Silicon-site gold in titanium silicide Ti$_5$Si$_3$ (P6$_3$/mcm) was studied in PBEsol on r²SCAN geometries (remark: not checked against measurements), where its solution energy (against bulk Au and bulk Si) equals 1.66 eV.
Within PBEsol on r²SCAN geometries, nickel-site sodium in nickel silicide NiSi (Pnma) (chemical-potential range limited by precipitation of the pure elements or by vacancies forming spontaneously, without other compounds as competing phases) (remark: not checked against measurements) is found to have a solution energy (Ni-rich, Na from bulk Na) of 4.42 eV and a solution energy (Si-rich, Na from bulk Na) of 3.24 eV.
H bound to the W vacancy in tungsten nitride WN (Pm-3m) (H with 3 W in its coordination shell, host N pushed out of the lattice sites, energy to create the vacancy included, H supplied by H$_2$ gas, W removed to a pure W reservoir) was studied in r²SCAN+rVV10 on rescaled r²SCAN geometries (remark: not checked against measurements), where its solution energy (without zero-point energy) equals 3.59 eV and its solution energy (with zero-point energy from r2SCAN) equals 3.64 eV.
One CO molecule in compacted SiO$_2$ glass (deepest energy well in a single cell, centered 2.99 Å from the closest atom of the undisturbed matrix, with a closest O–O contact of 2.91 Å) was studied in r²SCAN+rVV10 (remark: not checked against measurements; the glass is a bond-switching model), where its solution energy (from the free gas, negative if bound) equals -0.35 eV and its zero-point correction to the solution energy equals 0.04 eV.
Within optB86b-vdW on r²SCAN geometries, carbon-site nickel in tantalum carbide TaC (Fm-3m) (remark: not checked against measurements) is found to have a solution energy (against bulk Ni and diamond) of 2.31 eV.
Interstitial silver in titanium boride TiB$_2$ (P6/mmm) was studied in r2SCAN (remark: not checked against measurements; may not be converged with the cell's size; it pushes an atom of B off its site), where its solution energy (against bulk Ag) equals 12.04 eV.
Vacancy-trapped iodine in Rh (Fm-3m) (I coordinated by 12 Rh, vacancy formation energy included, I from HI releasing H$_2$) was studied in r2SCAN (remark: not checked against measurements), where its solution energy (without zero-point energy) equals 2.52 eV and its solution energy (with zero-point energy) equals 2.54 eV.
an extra Ir atom in amorphous Ti37Al27C36 (relaxed from the largest voids, mean over sites) was studied in r2SCAN (remark: not checked against measurements; a learned potential made the glass), where its solution energy (against bulk Ir) equals -1.55 eV.
One Xe atom in amorphous SiOCN (hydrogen content 11 at.%, cell composition Si$_{40}$O$_{40}$N$_{18}$C$_{10}$H$_{14}$) (lowest-energy solute site in one amorphous cell, centred 2.91 Å from the nearest atom of the solute-free host, minimum solute–host separation r(Xe–H) = 2.91 Å) was studied in r²SCAN+rVV10 (remark: not checked against measurements; the glass is a bond-switching model), where its solution energy (from the free gas, negative if bound) equals -0.40 eV and its zero-point correction to the solution energy equals 0.01 eV.
Within RPBE on r²SCAN geometries, Ru_i in amorphous Ni$_{50}$Zr$_{50}$ (seeded in the largest open-volume sites and relaxed, site-averaged) (remark: not checked against measurements; a learned potential made the glass) is found to have a solution energy (against bulk Ru) of -0.34 eV.
an extra Bi atom in organosilicate glass (SiCOH) with CH2 as a quarter of its bridges (charge -1, Fermi level at mid-gap, mean over cells' lowest sites) was studied in DD-PBE0 on r²SCAN geometries (remark: not checked against measurements; the glass is a bond-switching model), where its solution energy (against a free Bi atom) equals 2.13 eV.
Al_i in amorphous SiO$_2$ (in charge state +3, E$_F$ = (E$_{VBM}$ + E$_{CBM}$)/2, averaged over the most favourable site per cell) was studied in r²SCAN+rVV10 on r²SCAN geometries (remark: not checked against measurements; a learned potential made the glass), where its solution energy (against bulk Al) equals 3.51 eV and its solution energy (against a free Al atom) equals -0.22 eV.
One CO molecule in BPSG with an atomic ratio B:P:Si = 3:2:14 (modeled as Si$_{28}$B$_6$P$_4$O$_{75}$) (lowest-energy solute site in one amorphous cell, centred 3.05 Å from the nearest atom of the solute-free host, minimum solute–host separation r(C–B) = 2.91 Å) was studied in rev-vdW-DF2 on r²SCAN+rVV10 geometries (remark: not checked against measurements; the glass is a bond-switching model), where its solution energy (from the free gas, negative if bound) equals -0.25 eV.
Within r²SCAN+rVV10 on r²SCAN geometries, Al_i in amorphous Si$_4$O$_5$N$_2$ (in charge state +3, E$_F$ = (E$_{VBM}$ + E$_{CBM}$)/2, averaged over the most favourable site per cell) (remark: not checked against measurements; a learned potential made the glass) is found to have a solution energy (against bulk Al) of 4.26 eV and a solution energy (against a free Al atom) of 0.52 eV.
Within PBEsol on r²SCAN geometries, Li_i in amorphous Na$_2$Si$_2$O$_5$ (in charge state +1, E$_F$ = (E$_{VBM}$ + E$_{CBM}$)/2, averaged over the most favourable site per cell) (remark: not checked against measurements; a learned potential made the glass) is found to have a solution energy (against bulk Li) of -2.15 eV and a solution energy (against a free Li atom) of -3.83 eV.
Ga_i in amorphous SiO$_2$ (in charge state +2, E$_F$ = (E$_{VBM}$ + E$_{CBM}$)/2, averaged over the most favourable site per cell) was studied in HSE06 on r²SCAN geometries (remark: not checked against measurements; a learned potential made the glass), where its solution energy (against a free Ga atom) equals 0.90 eV.
Interstitial Ru in V2AlC (P63/mmc) was studied in RPBE on r²SCAN geometries (remark: not checked against measurements), where its solution energy (against bulk Ru) equals 2.78 eV.
O bound to the Co vacancy in cobalt silicide CoSi (P2$_1$3) (O adjacent to 2 Si and 1 Co, including the cost of creating the Co vacancy, relative to gas-phase O$_2$ and pure cobalt) was studied in r2SCAN (remark: not checked against measurements), where its solution energy (without zero-point energy) equals 0.77 eV and its solution energy (with zero-point energy) equals 0.82 eV.
Copper-site iridium in CuAl$_2$ intermetallic (I4/mcm) was studied in optB86b-vdW on r²SCAN geometries (remark: not checked against measurements), where its solution energy (against bulk Ir and bulk Cu) equals -1.51 eV.
Within r²SCAN+rVV10 on rescaled r²SCAN geometries, F bound to the Ni vacancy in NiAl intermetallic (Pm-3m) (F adjacent to 2 Al, relative to the defect-free crystal and gas-phase F$_2$, pure Ni as reservoir for the removed Ni) (remark: not checked against measurements) is found to have a solution energy (without zero-point energy) of -0.84 eV and a solution energy (with zero-point energy from r2SCAN) of -0.83 eV.
Within optB86b-vdW on r²SCAN geometries, titanium-site molybdenum in titanium nitride TiN (Fm-3m) (remark: not checked against measurements) is found to have a solution energy (against bulk Mo and bulk Ti) of 3.03 eV.
Within PBEsol on r²SCAN geometries, Sb_i in amorphous SiO$_2$ (in charge state +2, E$_F$ = (E$_{VBM}$ + E$_{CBM}$)/2, averaged over the most favourable site per cell) (remark: not checked against measurements; a learned potential made the glass) is found to have a solution energy (against bulk Sb) of 4.71 eV and a solution energy (against a free Sb atom) of 1.61 eV.
Ag on Ta's site in TaSi2 (P6222) was studied in RPBE on r²SCAN geometries (remark: not checked against measurements), where its solution energy (against bulk Ag and bulk Ta) equals 3.74 eV.
One N2 molecule in a-Si:H (10% H, H$_{12}$Si$_{108}$ cell) (lowest-energy solute site in one amorphous cell, centred 2.48 Å from the nearest atom of the solute-free host, minimum solute–host separation r(N–H) = 2.52 Å) was studied in rev-vdW-DF2 on r²SCAN+rVV10 geometries (remark: not checked against measurements; a learned potential made the glass; for the intact gas, which may also react with the glass), where its solution energy (from the free gas, negative if bound) equals -0.15 eV.
Within PBE0-D3(BJ) on r²SCAN+rVV10 geometries, one N2 molecule in a-AlN (lowest-energy solute site in one amorphous cell, centred 1.93 Å from the nearest atom of the solute-free host, minimum solute–host separation r(N–Al) = 2.11 Å) (remark: not checked against measurements; a learned potential made the glass; bonds of the glass change; for the intact gas, which may also react with the glass; the gas is partly an ion, which semilocal DFT favours) is found to have a solution energy (from the free gas, negative if bound) of 1.77 eV.
Within r2SCAN, an interstitial metal atom, Cd, in a-SiN:H with hydrogen concentration of 20 at.% (in charge state +1, E$_F$ = (E$_{VBM}$ + E$_{CBM}$)/2, averaged over the most favourable site per cell) (remark: not checked against measurements; the glass is a bond-switching model; the guest binds to a flaw of the glass in some cells) is found to have a solution energy (against bulk Cd) of 2.11 eV and a solution energy (against a free Cd atom) of 1.04 eV.
One He atom in amorphous HfO2 (at one cell's lowest site, centred 2.14 Å from the nearest atom of the undisturbed glass, closest contact He to O 2.25 Å) was studied in PBE0-D3(BJ) on r²SCAN+rVV10 geometries (remark: not checked against measurements; a learned potential made the glass), where its solution energy (from the free gas, negative if bound) equals 0.39 eV.
Within RPBE on r²SCAN geometries, Pt on Ti's site in TiC (Fm-3m) (remark: not checked against measurements) is found to have a solution energy (against bulk Pt and bulk Ti) of 4.45 eV.
Within RPBE on r²SCAN geometries, an extra V atom in amorphous Ti42C17N41 (relaxed from the largest voids, mean over sites) (remark: not checked against measurements; a learned potential made the glass) is found to have a solution energy (against bulk V) of -0.39 eV.
Nitrogen-site cobalt in tantalum nitride Ta$_2$N (P-31m) (lowest-energy inequivalent site, rich limits bounded by the elemental phases or spontaneous vacancy formation, competing compounds not considered) was studied in optB86b-vdW on r²SCAN geometries (remark: not checked against measurements), where its solution energy (Ta-rich, Co from bulk Co) equals 2.54 eV and its solution energy (N-rich, Co from bulk Co) equals 5.64 eV.
Within r²SCAN+rVV10 on rescaled r²SCAN geometries, interstitial carbon in iridium silicide IrSi (Pnma) (most favorable position, C surrounded by 3 Ir and 2 Si atoms, supplied by CH$_4$ decomposition with H$_2$ evolution) (remark: not checked against measurements) is found to have a solution energy (without zero-point energy) of 3.79 eV and a solution energy (with zero-point energy from r2SCAN) of 3.23 eV.
Within DD-PBE0 on r²SCAN geometries, an isolated Ca atom dissolved in a-SiOₓ of composition x = 1.5 (in charge state +2, E$_F$ = (E$_{VBM}$ + E$_{CBM}$)/2, averaged over the most favourable site per cell) (remark: not checked against measurements; the glass is a bond-switching model; the glass settled further in some cells) is found to have a solution energy (against a free Ca atom) of -2.11 eV.